First-principles data

Calculations on ZrHfSiGe (space group Pmm2) with PET-MAD-S 1.6 (machine-learned potential) yield a lowest optical phonon at the zone centre (negative if imaginary) of -102.1 cm⁻¹.

Calculations on Ga4P3N (space group P-43m) with GFN1-xTB (tight binding) yield a shear modulus (Hill average) of 40.37 GPa, a Young's modulus (Hill average) of 102.0 GPa, an elastic constant C11 of 110.5 GPa, an elastic constant C12 of 52.57 GPa, an elastic constant C44 of 50.41 GPa and a Poisson's ratio (Hill average) of 0.264.

Calculations on AlBN₂ (space group P-4m2) (sheared by +2.4% between the [100] and [001] axes) with DFT-r2SCAN yield an energy relative to the unstrained cell of 3.288 meV/atom and a shear stress of 5.435 GPa.

Calculations on purple gold (AuAl₂) (+1% strain applied along the [111] axis) with DFT-r2SCAN yield a lowest optical phonon at the zone centre (negative if imaginary) of 225.8 cm⁻¹.

With MACE-MPA-0 (machine-learned potential), we obtain for TiSiC2 (space group P63mc) (remark: without LO-TO splitting) a top optical phonon of 625 cm-1.

Calculations on Eu₂CdZn (space group P4/mmm) (at a pressure of 1 GPa) with DFT-PBEsol (remark: doubtful) yield a density of states within about 0.2 eV of the Fermi level of 1.427 states/eV per atom, a mean Fermi velocity of 2.059 10⁵ m/s and a spin polarisation near the Fermi level of 65.69 %.

With DFT-PBEsol, we obtain for BaZrPI (space group R3m) a calculated band gap of 0.00 eV.

Calculations on hcp iron (space group P6₃/mmc) (+2.25% (10-10) biaxial strain) with DFT-PBEsol (remark: doubtful) yield a density of states within about 0.2 eV of the Fermi level of 1.331 states/eV per atom and a mean Fermi velocity of 3.465 10⁵ m/s.